DFT results

compound; space group; system; method; result
HfTaPt10; C2/m; biaxial ε∥ = -2%, (001) plane; HSE; computed E_gap 0.00 eV
NbVN; P4/nmm; -; HSE12+SOC; computed E_gap 0.00 eV
ScBiS3; R3c; -1.6% uniaxial strain parallel to [1-100]; GGA-PBEsol; volume per atom 23.2 Å³/atom
BaRh2Si; R-3m; -; HSE; computed E_gap 0.00 eV
PtPdAgGa; P4mm; -; GGA-PBEsol; "(ρλ)_avg over directions 11.45 10⁻¹⁶ Ω m²; ρλ perpendicular to the c-axis 13.00 10⁻¹⁶ Ω m²; ρ × λ parallel to the c axis 9.253 10⁻¹⁶ Ω m²; VRH Poisson's ratio 0.356; polycrystalline longitudinal sound velocity 4.316 km/s; vt (polycrystal) 2.042 km/s"
YV2Sn2; I4/mmm; -; LAK; density of electronic states g(E) within roughly 0.2 eV on either side of the Fermi level 0.442 states/eV per atom
Nb2Ni; I4/mcm; -; LDA; density of electronic states g(E) within roughly 0.2 eV on either side of the Fermi level 1.214 states/eV per atom
BaPb2V6O18; C2; applied [001]–[010] shear of +4.5%; PET-OMAD-S+D3(BJ) (machine-learned potential); "strain energy per atom 1.930 meV/atom; shear component of the stress tensor 0.943 GPa"
CsCuSe; Cmcm; -; GGA-PBEsol; bulk modulus B0 16 GPa
anticotunnite lithium sulfide; -; ε_biax = -1.5% in the (100) plane, all other strains zero; DD-r²SCANH; computed lowest direct bandgap 6.194 eV
Ag3Pt; I4/mmm; -; GGA-PBEsol; "(ρλ)_avg over directions 11.26 10⁻¹⁶ Ω m²; ρλ perpendicular to the c-axis 11.65 10⁻¹⁶ Ω m²; ρ × λ parallel to the c axis 10.56 10⁻¹⁶ Ω m²; VRH Poisson's ratio 0.370; polycrystalline longitudinal sound velocity 3.978 km/s; vt (polycrystal) 1.806 km/s"
In3Ga4P6As; R3m; biaxial ε∥ = +3%, (0001) plane; r²SCAN+D3(BJ); "strain energy per atom 20.08 meV/atom; mean biaxial stress (tension positive) 4.516 GPa"